Computed values

We ran PBE on K$_{3}$Ta$_{2}$NbS$_{9}$ (space group P4/mmm) and found that its average DOS within approximately ±0.4 eV of the Fermi level is 0.314 states/eV per atom.
When VTaNb$_{2}$N$_{4}$ (space group P-6m2) (ordered, space group P-6m2, 9% unlike pairs) is calculated with PET-OMat-S (machine-learned potential), the isotropic shear modulus μ (Hill approximation) is 209.7 GPa, the Hill-averaged Young's modulus is 515.8 GPa, the maximum phonon frequency at Γ (simulation cell) is 659.7 cm^-1, the total energy minus that of the P3m1 configuration in which 9% of pairs are unlike is 0.421 meV atom⁻¹, the polycrystalline Poisson's ratio ν (Hill average) is 0.230 and the longitudinal sound velocity v$_{l}$ (polycrystalline) is 7.986 km s⁻¹.
When CoPd$_{2}$Si$_{6}$ (space group Immm) (at 2.5 GPa) is calculated with PBEsol, the average DOS within approximately ±0.2 eV of the Fermi level is 0.190 states/eV per atom.
When WMo$_{2}$VS$_{8}$ (space group Pmm2) (-2.25% (100) biaxial strain) is calculated with PBE+D3(BJ), the average DOS within approximately ±0.4 eV of the Fermi level is 0.243 states/eV per atom, the strain energy per atom is 9.342 meV atom⁻¹ and the average in-plane stress (tensile positive) is -3.857 GPa.